Computed values

ionizing collision of an electron with a free GaF(OH) molecule producing Ga(OH) + F⁺ + 2e; CCSD(T)//ωB97X-D3(BJ) (remark: not checked against measurements); 0 K thermochemical threshold energy: 20.51 eV
decomposition of adsorbed CH3NCH to adsorbed CH3 and adsorbed HCN on Si/Ti-terminated Ti5Si3(0001); r2SCAN+rVV10//rev-vdW-DF2 (remark: the same calculation in rev-vdW-DF2 missed its lab check; run without spin, with rev-vdW-DF2's change with spin added; the program warned about an electronic state); intrinsic activation energy of the surface step, from the adsorbed reactant: 1.22 eV
Σ17 symmetric tilt grain boundary with boundary plane (410) and tilt axis [001] in NiAl (CsCl structure); RPBE (remark: not checked against measurements); E_GB: 1.007 J/m²
an interstitial O2 molecule in amorphous In-Ga-Zn oxide (In:Ga:Zn = 2:1:2), at a site beside a void where it rests at charge 0 as a triplet O2 molecule, with O bonded to Zn at 2.45 Å, and O bonded to no metal; HSE (remark: a learned potential made the glass; not checked against measurements, and a related check on crystals missed; one site in one model; includes a lasting rearrangement of the glass); (2−/0) thermodynamic transition level below the conduction band edge: 0.45 eV; (−/0) thermodynamic transition level below the conduction band edge: 0.65 eV
H loss from adsorbed H2O to give OH* and H* on Mo(110) after preadsorption of 2.3 C5H5 per nm², slab cell with a surface area of 1.75 nm²; RPBE//rev-vdW-DF2 (remark: not checked against measurements); reaction energy at infinite separation of the adsorbed species: -1.13 eV
gas-phase reaction InF → In + F; ωB97M-V//PBE0-D3(BJ) (remark: not checked against measurements; spin-orbit coupling is treated only roughly); bond dissociation enthalpy, ΔH_298: 519.2 kJ mol⁻¹; reaction Gibbs energy, Δ_rG, at T = 298 K and p = 1 bar: 491 kJ mol⁻¹; reaction Gibbs energy, Δ_rG, at T = 500 K and p = 1 bar: 471 kJ mol⁻¹; reaction Gibbs energy, Δ_rG, at T = 700 K and p = 1 bar: 450 kJ mol⁻¹
dissociative electron capture by GeO yielding Ge⁻ + O in the gas phase; PBE0-D3(BJ)//ωB97X-D3(BJ) (remark: not checked against measurements); 0 K thermochemical threshold energy: 5.15 eV
IGZO (InGaZnO4) (P2/m, #10), Fe on the Ga site, Ga/Zn row ordering, q = +1, S = 2, near-Cs symmetry; r2SCAN on HSE06 geometries; combined contribution of all iron atoms to the net spin magnetisation: 3.38 electrons; combined contribution of all gallium atoms to the net spin magnetisation: 0.02 electrons; combined contribution of all indium atoms to the net spin magnetisation: 0.01 electrons; combined contribution of all oxygen atoms to the net spin magnetisation: 0.55 electrons; combined contribution of all zinc atoms to the net spin magnetisation: 0.04 electrons
clean Ru(0001), N atom (bonded to 2 C and Ti, and to Ru of the surface; one of 3 alike) of intact adsorbed Ti(NMe2)4, 0.99 nm⁻² coverage; RPBE ΔSCF on r2SCAN+rVV10 geometries (remark: its lab check passed, but had no case like this); BE(N 1s) relative to the Fermi edge with single-line experimental calibration: 398.65 eV
Si(100)-(2×1), with one H on each dimer atom, after replacing 1.7 H per nm² by F, 1.18 nm² cell; r2SCAN+rVV10 (remark: from a provisional projection); average F–Si ICOHP of added F bonded to 1 Si: -7.96 eV; mean F-Si bond order (ICOBI) for added F bonded to 1 Si: 0.65
gaseous SiCl2(NH3)⁻, doublet, in loosely held pieces, anion of: amminedichlorosilicon; ωB97X-D3(BJ); shortest silicon–chlorine distance: 2.212 Å; distance between the silicon and nitrogen atoms: 3.762 Å
YRuGa3 (Pm-3m, #221), r²SCAN geometry; PBEsol + Boltzmann transport with a constant mean free path (remark: not checked against measurements); transverse orbital magnetoresistance Δρ/ρ at Bλ = 100 T nm (averaged over three axes): 2.0 %; transverse orbital magnetoresistance Δρ/ρ at Bλ = 1000 T nm (averaged over three axes): 47 %; three-axis-averaged longitudinal orbital magnetoresistance at Bλ = 100 T·nm: 0.76 %; three-axis-averaged longitudinal orbital magnetoresistance at Bλ = 1000 T·nm: 11 %